r2SCAN+rVV10 predicts that the reaction NH3(g) → NH2* + H* (dissociative adsorption; NH2 goes to the Ga atom and H to the N atom) at two bonded surface atoms (bare Ga and bare N) on clean GaN(10-10) with one Sc atom substituted at the nearest same-type surface site not bonded to the reaction site (1.32 nm² cell) (remark: not checked against measurements) has an energy of reaction, from isolated reactants to product of -2.84 eV.